First-principles data

With optPBE-vdW, we obtain for Ti3Ru2In3 in P-62m, hexagonal a density of states within about 0.2 eV of the Fermi level of 0.812 states/eV per atom.
With DFT-PBEsol, we obtain for Hf4Mn in Ibam, orthorhombic a longest distance from Hf to its first shell of neighbours of 3.450 Å.
Calculations on NaGaW2O8 in P-3m1, trigonal with MS0 yield a theoretical smallest direct gap of 4.871 eV.
Calculations on HfTeHI in R3m, rhombohedral (+2.25% shear, axes [1-100] and [0001]) with HSE06+D3 (remark: doubtful) yield a mean electron mass of 0.48 electron masses.
With DFT (LDA), we obtain for SrIr2In9 in P6/mmm, hexagonal (+2.4% (11-20) biaxial strain) a density of states within about 0.4 eV of the Fermi level of 0.343 states/eV per atom.
With DFT-r2SCAN, we obtain for Al2Te3 in I4_1md, tetragonal a volume of 35.9 Å³ per atom.
Calculations on MgSc2Fe in P4/mmm, tetragonal with DFT-r2SCAN yield a lattice constant a of 3.152 Å, a lattice constant c of 7.759 Å, a density of 3.662 g/cm³, a mean distance to the nearest neighbour of 2.795 Å, a shortest distance from Sc to its first shell of neighbours of 2.675 Å and a longest distance from Sc to its first shell of neighbours of 3.276 Å.
With rVV10, we obtain for C8H12O4 in P-1, triclinic (P = 8 GPa) a hole mass (harmonic mean over directions) of 2.034 m_e.
Calculations on A15 Mo3Al in Pm-3n, cubic (+2.25% biaxial strain parallel to (111), zero out-of-plane strain) with CHGNet 0.3.0 (machine-learned potential) yield an energy relative to the unstrained cell of 16.70 meV/atom and a mean in-plane stress, positive in tension of 8.036 GPa.
Calculations on Co2B in Fddd, orthorhombic (ferromagnetic) with vdW-DF2 (remark: doubtful: it includes the strain energy of another functional's geometry) yield an energy of formation of -0.05 eV per atom.
With DD-RSH-CAM, we obtain for SbCl5 in P6_3/mmc, hexagonal (P = 1 GPa) a theoretical smallest direct gap of 4.607 eV.
With DFT-HSE06, we obtain for Ga2AlN2P in Imm2, orthorhombic (+1% (010) biaxial strain) an onset of strong absorption (10 per μm) of 3.780 eV, a reflectance at 589 nm of 20.66 %, a refractive index at 589 nm of 2.667, an extinction coefficient at 589 nm of 0.022, a refractive index at 193 nm of 2.843 and an extinction coefficient at 193 nm of 1.845.